an adlayer of acac on Al/Cu-terminated η2-CuAl(001) (axes b < c < a), 1.48 nm² cell, acac: acetylacetonate
functional: optB88-vdW//rev-vdW-DF2
remark: not checked against measurements
mean energy of formation per adspecies at a surface density of 0.7 nm⁻², relative to CH₄(g), H₂O(g) and H₂(g): 2.62 eV
mean energy of formation per adspecies at a surface density of 1.4 nm⁻², relative to CH₄(g), H₂O(g) and H₂(g): 2.60 eV
mean energy of formation per adspecies at a surface density of 2.0 nm⁻², relative to CH₄(g), H₂O(g) and H₂(g): 2.61 eV
mean energy of formation per adspecies at a surface density of 2.7 nm⁻², relative to CH₄(g), H₂O(g) and H₂(g): 2.61 eV
mean energy of formation per adspecies at a surface density of 3.4 nm⁻², relative to CH₄(g), H₂O(g) and H₂(g): 2.79 eV
mean energy of formation per adspecies at a surface density of 4.1 nm⁻², relative to CH₄(g), H₂O(g) and H₂(g): 3.19 eV

adlayer of atomic Cu on Al/Cu-terminated θ-CuAl2(101), 1.41 nm² surface supercell
functional: optB88-vdW//rev-vdW-DF2
remark: not checked against measurements; the surface itself rearranges
mean energy of formation per adsorbate from Cu(s) at 6.4 per nm²: -0.11 eV
mean energy of formation per adsorbate from Cu(s) at 23.4 per nm²: 0.08 eV

NH₂ adlayer on Al-terminated D0₂₃ ZrAl₃(110), 1.47 nm² surface supercell
functional: optB88-vdW//rev-vdW-DF2
remark: not checked against measurements; the surface itself rearranges; may be far too high, as forms that rebuild the surface were set aside
average formation energy per adsorbate at a coverage of 12.2 nm⁻², relative to gas-phase NH₃ and H₂: -0.75 eV
average formation energy per adsorbate at a coverage of 14.3 nm⁻², relative to gas-phase NH₃ and H₂: -0.64 eV
average formation energy per adsorbate at a coverage of 16.3 nm⁻², relative to gas-phase NH₃ and H₂: -0.36 eV